First-principles data

According to PBEsol on rescaled r2SCAN geometries, a pair of substitutional vanadium (replacing copper) and interstitial oxygen atoms in Cu [#225] (periodic simulation cell of 108 sites) (remark: not checked against measurements; only an order of magnitude, with no vibrational entropy) has a log10 of the equilibrium pairing constant (the pairs' concentration over the product of the lone atoms', all per host atom, in dilute solution at 100 °C) of 16.5 and a log10 of the equilibrium pairing constant (the pairs' concentration over the product of the lone atoms', all per host atom, in dilute solution at 400 °C) of 9.5.
At the DFT (r2SCAN) level, interstitial H paired with Mo substituting for Ru in Ru [#194] (periodic simulation cell of 96 sites) (remark: not checked against measurements; only an order of magnitude, with no vibrational entropy) shows a log10 of the equilibrium pairing constant (the pairs' concentration over the product of the lone atoms', all per host atom, in dilute solution at 100 °C) of 1.7 and a log10 of the equilibrium pairing constant (the pairs' concentration over the product of the lone atoms', all per host atom, in dilute solution at 400 °C) of 1.6.
According to PBEsol on rescaled r2SCAN geometries, the complex of an interstitial C atom and a substitutional Cl_Mo defect in Mo [#229] (periodic simulation cell of 108 sites) (remark: not checked against measurements; the interaction reaches far, so further shells and periodic images may matter; only an order of magnitude, with no vibrational entropy) has a log10 of the equilibrium pairing constant (the pairs' concentration over the product of the lone atoms', all per host atom, in dilute solution at 100 °C) of 11.1 and a log10 of the equilibrium pairing constant (the pairs' concentration over the product of the lone atoms', all per host atom, in dilute solution at 400 °C) of 5.9.